Calculated properties

At the rigid-ion Morse (force field) level, BST50 (BaSrTi2O6) (space group No. 8) (uniaxial strain ∥ [100]: +0.5%) (remark: doubtful) shows an average volume per atom of 12 Å³ per atom.
At the PBE+D3(BJ) level, MoSeTe (space group No. 156) ((0001) biaxial strain, ε = +1.5%) shows a strain energy of 5.361 meV per atom and an average in-plane stress (tensile positive) of 2.665 GPa.
At the GGA-PBEsol level, MgCdZnSe3 (space group P3m1) shows a K0 of 53 GPa.
According to GGA-PBEsol, a 2D slab of WMoSe4 has a lowest Γ-point phonon frequency excluding acoustic modes (imaginary reported as negative) of 102.7 cm-1.